zinc-blende GeSi, Ag_{Si}, an ordered alloy, charge 0, spin 1/2, about Cs symmetry, nucleus: Si with 4 Ge at 2.37 to 2.41 Å, 2.37 Å from the atom with the most spin, mean of 2 alike | DD-PBE0 on HSE06 geometries (remark: not the lowest state that a search found; not HSE06's ground state; may be spin-contaminated; sensitive to the k-mesh) | spin density integrated over the atom's Voronoi cell: 0.037 electrons
Rh in Fm-3m, interstitial N next to a vacancy of Rh | RPBE + defect scattering theory | residual resistivity per atomic percent in the dilute limit: 4.83 μΩ cm per at.%